{"formula": "Ru(0001), with a full layer of H in fcc hollows", "case": "surface Ru atom (bonded to 2 H and 9 Ru, and to Mo of the adsorbate; 0.7 Å above the adsorbate-free surface's top heavy atom) beside reacted Mo(NMe2)4 (turned into C8H25MoN4 (with H from the slab, on Ru)), coverage 0.99 per nm²", "xc": "PBEsol ΔSCF on r2SCAN+rVV10 geometries", "remark": "its lab check passed, but had no case like this; other products may be lower", "Ru 3d5/2 BE (vs. EF, one-point calibration to experiment) [eV]": 279.95, "Ru 3d5/2 binding energy shift relative to the substrate peak [eV]": -0.04}
{"formula": "the gas-phase dissociative ionization e⁻ + MoO2Cl(OH) → MoO2Cl⁺ + OH + 2 e⁻", "xc": "B2GP-PLYP-D3(BJ)//ωB97X-D3(BJ)", "remark": "not checked against measurements", "thermodynamic energy threshold E_thr at 0 K [eV]": 13.75}
{"formula": "clean (0001) surface of β-Si3N4", "case": "C atom (bonded to 2 O and C, and to N of the surface) of intact adsorbed acetic acid, adsorbed at a surface density of 0.67 × 10¹⁴ per cm²", "xc": "r2SCAN+rVV10", "remark": "the surface is metastable, as it has a lower form; at best metastable, as a reacted form is lower", "d_min(C–O) [Å]": 1.38, "longest C-O bond distance [Å]": 1.39, "bond distance R(C–C) [Å]": 1.52, "d(C–N_surf) [Å]": 1.52, "height relative to the topmost heavy atom of the surface before adsorption [Å]": 1.1}
{"formula": "Al-terminated L10 TiAl(110) with a flat, clean surface", "case": "1×1 surface unit cell", "xc": "PBEsol + Boltzmann transport", "remark": "the same calculation in r2SCAN missed its lab check on pure metals", "1 - p (0 for a specular surface)": 0.065, "⟨Δρ·d⟩ per surface, average over current directions, thick film [μΩ cm nm]": 1.06, "one surface's contribution to (ρ − ρ0)d in a thick film with current along [1-10] [μΩ cm nm]": 1.41, "one surface's contribution to (ρ − ρ0)d in a thick film with current along [001] [μΩ cm nm]": 0.70, "drift-momentum loss fraction 1 − p on electron scattering, as calculated before relaxation (specular = 0)": 0.083, "resistivity size-effect coefficient per surface, Δρ × t, thick-film limit, diffuse limit (p = 0) [μΩ cm nm]": 16.17}
{"formula": "Y-doped, O-deficient tetragonal HfO2 (P42/nmc) with Y on 12.5% of cation sites and compensating vacancies on 3.12% of O sites", "case": "polar-phase (001) in-plane lattice, ε∥ = 0%, this phase in its lowest-energy epitaxial orientation, single quasirandom Hf28Y4O62 supercell", "xc": "r2SCAN+rVV10", "remark": "the tetragonal cell is distorted, and is tetragonal only on average", "mean BEC of Y [e]": 3.92, "mean BEC of Hf [e]": 5.15, "mean BEC of O [e]": -2.58}
{"formula": "gaseous cyclo[CH2CHCHCH2CHCHCHCH]", "case": "10 Pa in 100 Pa of N2", "xc": "unimolecular rate theory on r2SCAN-D4//PBE0-D3(BJ)", "remark": "the same calculation in ωB97M-V missed its lab check on main-group rates; faster routes may be missing", "log10(k_max / s⁻¹) for total one-step unimolecular decomposition at 100 °C, with k_max an upper bound": -21.5, "log10(k_max / s⁻¹) for total one-step unimolecular decomposition at 200 °C, with k_max an upper bound": -13.4, "log10(k_max / s⁻¹) for total one-step unimolecular decomposition at 300 °C, with k_max an upper bound": -8.1, "log10(k_max / s⁻¹) for total one-step unimolecular decomposition at 400 °C, with k_max an upper bound": -4.3, "temperature for an upper-limit total one-step unimolecular decomposition rate of 0.01 s⁻¹ [°C]": 480}
{"formula": "amorphous SiO2 surface with an OH density of 4.1 nm⁻²", "case": "reaction O-H* + Ru(tmm)(CO)3 → O-Ru(CO)3(tmm·H)* (Ru(tmm)(CO)3 = tricarbonyl(trimethylenemethane)ruthenium) at a full inhibitor layer of 1,2,4-triazole (bound by triazole + OH* → C2H2N3* + H2O; 3.4 per nm²), less one molecule per cell,, in-plane cell area 1.45 nm²", "xc": "rev-vdW-DF2//r2SCAN+rVV10", "remark": "not checked against measurements; one patch of a glass that a learned potential made; the slab has a lower form", "apparent activation energy relative to the separated reactants [eV]": 0.95, "barrier height measured from the adsorbed state [eV]": 1.56, "change in transition-state energy on inhibition, inhibited minus uninhibited, most favourable site on each surface [eV]": 0.72, "ΔE_rxn (separated reactants → adsorbed products) [eV]": -0.19}
{"formula": "Si-O bond-breaking step in wet etching of a silylated oxide or low-k film by aqueous OH⁻ (cluster model Si(CH3)3-OSi(OH)3)", "case": "3 added explicit waters, c(etchant) = 1 mol/L, along the associative path", "xc": "PBE0-D3(BJ)/SMD//B3LYP-D4", "remark": "this method missed its lab check", "reactant-complex free energy at 25 °C, referenced to the free reactants [kJ mol⁻¹]": -12.5, "free energy of the Si–O bond-forming transition state TS1 relative to the isolated reactants at 25 °C [kJ mol⁻¹]": 78.4, "Gibbs energy of the addition intermediate at 25 °C measured from the isolated reactants [kJ mol⁻¹]": 70.6, "free energy of the second transition state (Si–O bond breaking) relative to the isolated reactants at 25 °C [kJ mol⁻¹]": 78.3, "relative free energy of the product complex (PC) at 25 °C, with the sum of the isolated reactants set to zero [kJ mol⁻¹]": 1.1}
{"formula": "the reaction CH2N(CH)CHC* → CH2N(C)CHC* + H* on Ni-terminated δ-Ni2Si(100) (axes b < a < c)", "xc": "RPBE//rev-vdW-DF2", "activation barrier relative to the adsorbed reactant [eV]": 0.96}
{"formula": "indium gallium oxide (amorphous, 1 In per 1 Ga)", "case": "O atom (bonded to 3 In and 1 Ga; 3.01 Å from the defect) at an O vacancy holding one H (charge +1; as H on metal; the missing O was bonded to 1 In and 2 Ga; nearest metals Ga at 1.7 Å, In at 2.2 Å, Ga at 2.8 Å, In at 3.4 Å and Ga at 3.6 Å)", "xc": "LAK on r2SCAN geometries", "remark": "such values missed their lab check; a learned potential made the glass; includes a lasting rearrangement of the glass", "C_Q (e²qQ/h) of ¹⁷O [MHz]": 2.91}
{"formula": "cation-deficient wurtzite Al0.75Sc0.25N with 4.17% of cation sites vacant to compensate Ge on 12.5% of cation sites", "case": "no applied stress, one SQS realization with cell contents Al28Sc12Ge6N48, uniformly poled (one domain)", "xc": "GGA-PBEsol", "remark": "the same calculation in r2SCAN+rVV10 missed its lab check", "piezoelectric charge coefficient (d33) [pm/V]": 15.8, "piezoelectric charge coefficient (d31) [pm/V]": -5.1, "piezoelectric charge coefficient (d15) [pm/V]": -3.2, "d33,f with in-plane substrate clamping, along c [pm/V]": 10.77}
{"formula": "surface-bound N2H4 on (001)-oriented, Mo/N-terminated beta-phase Mo2N", "xc": "optB88-vdW//rev-vdW-DF2", "remark": "the same calculation in rev-vdW-DF2 missed its lab check on binding energies", "harmonic Gibbs free energy of adsorption at 10 Pa and 200 °C [eV]": -0.48, "harmonic Gibbs free energy of adsorption at 10 Pa and 300 °C [eV]": -0.21, "harmonic Gibbs free energy of adsorption at 10 Pa and 400 °C [eV]": 0.05}
{"formula": "amorphous In-Ga-Zn oxide (In:Ga:Zn = 1:2:1)", "case": "O atom (bonded to 1 In, 1 Ga and 1 Zn; 3.43 Å from the defect) at an O vacancy holding one H (charge -1; as H on metal; the missing O was bonded to 2 In and 1 Ga; nearest metals Ga at 1.6 Å, In at 1.9 Å, In at 2.3 Å, In at 3.2 Å and Zn at 3.3 Å)", "xc": "HSE06 on r2SCAN geometries", "remark": "such values missed their lab check; a learned potential made the glass; metals trap two of the electrons, and in HSE06 such forms are almost never as stable as charge +1", "C_Q (e²qQ/h) of ¹⁷O [MHz]": 5.37}
{"formula": "EtOH adsorbed on diamond(100)-(2×1), with one H on each dimer atom", "case": "adsorbed without dissociation, 0.99/nm²", "xc": "RPBE-D3//r2SCAN+rVV10", "remark": "not checked against measurements", "binding energy to the surface (negative if bound) [eV]": -0.27}
{"formula": "surface-bound Rh(C2H4)(acac) on Rh(111)", "case": "acac: acetylacetonate", "xc": "rev-vdW-DF2", "net charge of the adsorbed species by Bader analysis [e]": -0.21, "ΔΦ (after minus before adsorption) at one adsorbate per 1.57 nm² [eV]": -0.88, "highest harmonic vibrational frequency of the adsorbate [cm-1]": 3032}
{"formula": "hydroxylated wz-ZnO(0001) (5.6 μ-OH nm⁻²)", "case": "Ga atom (in C4H10Ga; bonded to 2 C, and to 2 O of the surface) of the adsorbed product of the step O-H* + GaEt3 → O-GaEt2* + C2H6, adsorbed at a surface density of 0.92 × 10¹⁴ per cm²", "xc": "PBEsol ΔSCF on r2SCAN+rVV10 geometries", "remark": "its lab check passed, but had no case like this; the slab has an unscreened polarization field; the slab's own field lowers the top's lines by roughly 0.2 eV against the substrate's; its calibration, in a metal, may not carry over; the product may have lower forms", "Ga 2p3/2 core-electron binding energy (CEBE) from the adsorbate-free substrate's vacuum level on a scale anchored to one measured line [eV]": 1119.50}